| crystal | case | method | remark | result |
|---|---|---|---|---|
| amorphous InGaZnO4 quenched at 3 K/ps | In atom (neighbours O at 2.11, 2.12, 2.18 and 2.47 Å; H at 1.76 Å; nearest metal Zn at 3.30 Å; 1.76 Å from the defect) at an O vacancy holding two H (charge 0; as two H on metals; the missing O was bonded to 1 In, 1 Ga and 2 Zn; nearest metals Ga at 1.9 Å, Zn at 2.2 Å, In at 2.4 Å, Zn at 2.5 Å and Ga at 3.5 Å) | r2SCAN | not checked against measurements; a learned potential made the glass; with the core hole its sign may differ | initial-state contribution to the In 1s binding energy shift from the average over In atoms in the defect-free film 0.14 eV; In 1s binding energy shift without final-state effects, relative to the same atom in the absence of the defect -0.40 eV |
| the second transition state in the aqueous cleavage of the Si-O bond of SiH(SiH3)2-OH (a cluster model of silicon) by HF2⁻ | 3 further explicit waters, etchant at 1 mol/L, associative path; at this point: Si-O breaks and 2 H transfers | ωB97M-V/SMD//B3LYP-D4 | - | bond order (Wiberg) of the Si–O linkage to the departing fragment 0.36; IAO partial charge of the central Si 0.74 e; leaving O atom charge (IAO) -0.79 e |
| amorphous SiO2 surface with OH at an areal density of 4.1 nm⁻² | surface O atom (bonded to Si, and to Si of the adsorbate; 0.6 Å below the adsorbate-free surface's top heavy atom; one of 3 alike) beside the adsorbed product of the step O-H* + (O)2SiHCl* → (O)3SiH* + HCl (earlier: SiHCl3 binds at O-H and loses Cl as HCl, then the grafted group loses Cl as HCl to another O-H), adsorbed at a surface density of 0.69 × 10¹⁴ per cm² | r2SCAN+rVV10 | one small patch, and a learned potential made the glass; the surface is metastable, as it has a lower form; the product may have lower forms | d(O–Si) 1.64 Å; length of the O-Si bond to the adsorbed species 1.65 Å |
| the reaction cyclo[C(C(C)(CH2))CCHC(CH2)CHCH]* + O* → cyclo[C(C(C)(CH2))CCC(CH2)CHCH]* + OH* on Ru(10-15) | - | RPBE//rev-vdW-DF2 | not checked against measurements | energy of reaction with all species adsorbed separately 0.16 eV |
| hydroxylated m-HfO2(-111) with 2.3 terminal and 2.3 bridging OH groups per nm² | reaction O-H* + Sn(NMe2)4 → O-Sn(NMe2)3* + HNMe2 (first ligand exchange), slab model with a 1.31 nm² lateral cell | rev-vdW-DF2//r2SCAN+rVV10 | r2SCAN+rVV10 missed its lab check on barriers | energy barrier measured from the adsorbed state 0.05 eV; TS energy vs. separated reactants -1.76 eV; backward barrier from the adsorbed products 0.80 eV; max(E_j − E_i) over all states i and later states j of the reaction path, including the desorbed state 0.59 eV |
| SiH4 adsorbed on Ge(100)-(2×1) with one OH and one H per dimer, all OH on the same side of the row | undissociated, 0.78 molecules/nm² | RPA+rSE@PBEsol//r2SCAN+rVV10 | not checked against measurements | binding energy to the surface (negative if bound) -0.34 eV |
| gas-phase reaction BrF3 → BrF2 + F | - | PBE0-D3(BJ) | not checked against measurements | bond strength as the dissociation enthalpy at T = 298 K 226.2 kJ mol⁻¹; entropy of reaction at 298 K and 1 bar 140 J/(mol K) |
| otherwise clean Si(001)-(2×1) with a Ge top layer | reaction SiHCl* → Si* + HCl(g) (elimination from an adsorbed fragment; the group's Cl leaves with one of its own H atoms) bridging the two atoms of one dimer (Ge and Ge), slab model with a 2.36 nm² lateral cell | r2SCAN+rVV10 | not checked against measurements | activation energy 2.22 eV; activation energy of the reverse reaction starting from an intermediate 0.63 eV; max(E_j − E_i) over all states i and later states j of the reaction path, including the desorbed state 2.35 eV |